## monoclinic hafnia, (F_O–Sc_Hf) defect complex, charge +1, spin 1/2, on the O site with 3 Hf at a mean 2.08 Å, about C1 symmetry, nucleus: Hf with 7 O at 2.04 to 2.23 Å, 2.17 Å from the atom with the most spin
DD-PBE0 on HSE06 geometries results
remark: the isotropic part lacks core polarization
A_iso(¹⁷⁷Hf): -17.2 MHz
dipolar ¹⁷⁷Hf hyperfine coupling constant T (A∥ = a_iso + 2T): -0.78 MHz